We ran DFT (LDA) on a 3-layer stack of BN in Ab Ca Ab stacking (planes listed from the bottom, A/B/C for anions, doped via symmetric top and back gates, Fermi-Dirac smearing of 300 K, coordinates frozen, lower vacuum potential subtracted from upper, both extrapolated to halfway between the outermost atoms) (remark: the same calculation in r2SCAN+rVV10 missed its lab check) and found that its electrostatic potential step with 3×10¹³ holes per cm² is 0.0 mV, its electrostatic potential step with 1×10¹³ holes per cm² is 0.0 mV, its electrostatic potential step with 0.3×10¹³ holes per cm² is 0.0 mV and its electrostatic potential step with no carriers is 0.0 mV.

When a 3-layer stack of H-MoTe2 in AbA BcB AbA stacking (planes listed from the bottom, A/B/C for anions, doped via symmetric top and back gates, Fermi-Dirac smearing of 300 K, coordinates frozen, lower vacuum potential subtracted from upper, both extrapolated to halfway between the outermost atoms) is calculated with DFT (LDA) (remark: the same calculation in r2SCAN+rVV10 missed its lab check), the electrostatic potential step with 3×10¹³ holes per cm² is 0.0 mV, the electrostatic potential step with 1×10¹³ holes per cm² is 0.0 mV, the electrostatic potential step with 0.3×10¹³ holes per cm² is 0.0 mV, the electrostatic potential step with no carriers is 0.0 mV, the electrostatic potential step with 0.3×10¹³ electrons per cm² is 0.0 mV and the electrostatic potential step with 1×10¹³ electrons per cm² is 0.0 mV.

We ran r2SCAN+rVV10 on parallel-stacked bilayer MoS2 in AbA BcB registry (planes listed from the bottom, A/B/C for anions, doped via symmetric top and back gates, Fermi-Dirac smearing of 300 K, coordinates frozen, lower vacuum potential subtracted from upper, both extrapolated to halfway between the outermost atoms) (remark: this method missed its lab check) and found that its electrostatic potential step with 3×10¹³ holes per cm² is -37.6 mV, its electrostatic potential step with 1×10¹³ holes per cm² is -47.9 mV, its electrostatic potential step with 0.3×10¹³ holes per cm² is -52.3 mV, its electrostatic potential step with no carriers is -54.4 mV, its electrostatic potential step with 0.3×10¹³ electrons per cm² is -38.9 mV and its electrostatic potential step with 1×10¹³ electrons per cm² is -25.6 mV.